First-principles data

r2SCAN+U+rVV10 predicts that VRe2O9 (Cmc21) has a distance to the convex hull of 0.0 meV/atom, a density of 5.27 g/cm3 and a SOC-corrected formation energy of -1.891 eV per atom.